Simulation summary

reaction Ir(EtCp)(cod)* → Ir(EtCp)* + cod* on Ir(111) precovered with 7.4 O per nm², 1.61 nm² cell, cod: 1,5-cyclooctadiene; rev-vdW-DF2 (remark: DFT didn't follow the whole path); r(Ir···C) of the scissile bond in the transition structure 2.12 Å; rigid-slab imaginary frequency at the first-order saddle point, given as a positive number 132 1/cm; net Bader charge of the adsorbate at the transition state 0.66 e; zero-point energy contribution to the forward activation barrier -0.09 eV